| formula | space group | case | theory | remark | net magnetic moment μ [μB/atom] | experimental value |
|---|---|---|---|---|---|---|
| KFe2As2 | I4/mmm | (101) surface, 3.6 Å film | GGA-PBE | - | 0.87 | - |
| CsCl-type NiMn | - | - | rev-vdW-DF2 | - | 2.18 | - |
| alpha-Fe | - | - | revPBE | - | 2.14 | saturation moment per atom 2.2 μB (bulk) |
| CoCu4 | C2/m | (100) face, film thickness 7.3 Å | WC | - | 0.31 | - |
| AuFeSe2 | R3m | (11-20) face, film thickness 4.1 Å | GGA-PBE | - | 1.00 | - |
| BaSrMn2O6 | P-6m2 | - | GGA-PBEsol | not the ground state | 0.60 | - |
| Mn3Sn | P63/mmc | (0001) face, film thickness 4.3 Å | LDA | - | 2.42 | - |
| NiFe | - | (001) film, about 9 Å thick ({10-10} on the underlying hexagonal axes), with Mn for the outermost Fe | GGA-PBEsol | - | 1.84 | - |